Simulation summary

Cl on O's site in a stack of orthorhombic Hf0.5Zr0.5O2 between W(001) electrodes with 6.0 more O per nm², 1.5 Å from the outermost electrode layer at interface 1, site with 1 W + 2 Zr nearest neighbours, areal density 7.5×10¹³ cm⁻² | LAK (remark: one site in one model; the defect moves or rebonds away from this site; far spins add noise; not checked against measurements) | E^f at E<sub>F</sub> of the metal electrode, vs. Cl<sub>2</sub> and O<sub>2</sub> molecules 3.90 eV
O on N's site in a stack of monoclinic HfO2(010) between TiN(001) electrodes, in the electrode's outer plane at interface 1, at a site bonded to 5 Ti, 9.4×10¹³ per cm² | HSE06 hybrid DFT (remark: one site in one model; not checked against measurements) | E^f at E<sub>F</sub> of the metal electrode, vs. O<sub>2</sub> and N<sub>2</sub> molecules -2.00 eV
H interstitial in an Pt(111)-electroded amorphous HfO<sub>2</sub> stack, 8.9 Å from the electrode surface plane at interface 1, inside amorphous HfO<sub>2</sub>, 9.9×10¹³ cm⁻² | HSE06 hybrid DFT (remark: one site in one model; includes a wider rearrangement of the stack; run without spin; only one void was searched; not checked against measurements) | ΔE<sub>f</sub> at the gate-electrode Fermi level, H<sub>2</sub> molecules as reference -0.80 eV
O vacancy in a Ti<sub>3</sub>AlC(001)/monoclinic HfO<sub>2</sub>(001)/Ti<sub>3</sub>AlC(001) stack, 2.0 Å from the outermost electrode layer at interface 1, site with 2 Hf + 1 Ti nearest neighbours, areal density 7.5×10¹³ cm⁻² | LAK (remark: one site in one model; not checked against measurements) | ΔE<sub>f</sub> at the gate-electrode Fermi level, O<sub>2</sub> molecules as reference 5.09 eV | reaction energy for O scavenging from this site by the electrode, interstitial incorporation in its interior (negative = exothermic) 1.25 eV | ΔE(O at this site + existing V_C in electrode → O on the C site), negative if downhill -0.07 eV | segregation energy of this site's O to the nearer interface (negative = segregation favored) -0.46 eV
O vacancy in an O-enriched stack of amorphous SiO<sub>2</sub> between W(110) electrodes, 1.8 extra O per nm², amorphous SiO<sub>2</sub> region, 9.8 Å away from the last atomic plane of the electrode at interface 2, bonded to 2×Si, 8.8×10¹³ cm⁻² | LAK (remark: one site in one model; not checked against measurements) | ΔE<sub>f</sub> at the gate-electrode Fermi level, O<sub>2</sub> molecules as reference 5.32 eV | reaction energy for O scavenging from this site by the electrode, interstitial incorporation in its interior (negative = exothermic) 6.03 eV | segregation energy of this site's O to the nearer interface (negative = segregation favored) 1.27 eV
interstitial O in a heterostructure of monoclinic HfO<sub>2</sub>(010) between W(110) electrodes, located in the electrode at a distance of 2.5 Å from interface #1, areal concentration 9.4×10¹³ cm⁻² | HSE06 hybrid DFT (remark: one site in one model; not checked against measurements) | ΔE<sub>f</sub> at the gate-electrode Fermi level, O<sub>2</sub> molecules as reference 0.66 eV
N_O in an MIM capacitor (orthorhombic Hf<sub>0.5</sub>Zr<sub>0.5</sub>O<sub>2</sub> insulator, TiN(111) electrodes), in o-Hf<sub>0.5</sub>Zr<sub>0.5</sub>O<sub>2</sub>, 8.8 Å from the electrode surface plane at interface 2, 2 Hf + 1 Zr site coordination, areal density 6.3×10¹³ cm⁻² | HSE06 hybrid DFT (remark: one site in one model; run without spin; not checked against measurements) | E^f at E<sub>F</sub> of the metal electrode, vs. N<sub>2</sub> and O<sub>2</sub> molecules 2.67 eV
interstitial O in a stack of amorphous Al2O3 between Mo(110) electrodes with 6.2 more O per nm², 6.2 Å from the electrode's outer plane at interface 1, in the amorphous Al2O3, 8.9×10¹³ per cm² | HSE06 hybrid DFT (remark: one site in one model; includes a wider rearrangement of the stack; a lone defect's would differ; only one void was searched; not checked against measurements) | ΔE<sub>f</sub> at the gate-electrode Fermi level, O<sub>2</sub> molecules as reference -3.22 eV
O_N in the TiN(001)/a-Ta<sub>2</sub>O<sub>5</sub>/TiN(001) stack, site in the electrode's interface layer (interface 1), CN(Ta) = 1, CN(Ti) = 5, 8.6×10¹³ cm⁻² | r2SCAN meta-GGA (remark: one site in one model; not checked against measurements) | E^f at E<sub>F</sub> of the metal electrode, vs. O<sub>2</sub> and N<sub>2</sub> molecules -1.73 eV
interstitial O in a stack of monoclinic HfO2(001) between TaN(001) electrodes, 3.4 Å inside the electrode from interface 1, 7.5×10¹³ per cm² | LAK (remark: one site in one model; includes a wider rearrangement of the stack; not checked against measurements) | ΔE<sub>f</sub> at the gate-electrode Fermi level, O<sub>2</sub> molecules as reference -2.14 eV
interstitial H in a stack of amorphous ZrO2 between TiN(001) electrodes, 1.8 Å from the electrode's outer plane at interface 1, 8.6×10¹³ per cm² | HSE06 hybrid DFT (remark: one site in one model; far spins add noise; not checked against measurements) | ΔE<sub>f</sub> at the gate-electrode Fermi level, H<sub>2</sub> molecules as reference -0.91 eV
an O vacancy in a stack of amorphous SiO2 between Pt(111) electrodes, 3.8 Å from the electrode's outer plane at interface 1, in the amorphous SiO2, at a site bonded to 2 Si, 9.9×10¹³ per cm² | r2SCAN meta-GGA (remark: one site in one model; includes a wider rearrangement of the stack; not checked against measurements) | ΔE<sub>f</sub> at the gate-electrode Fermi level, O<sub>2</sub> molecules as reference 5.19 eV | reaction energy for O scavenging from this site by the electrode, interstitial incorporation in its interior (negative = exothermic) 5.94 eV | segregation energy of this site's O to the nearer interface (negative = segregation favored) 3.50 eV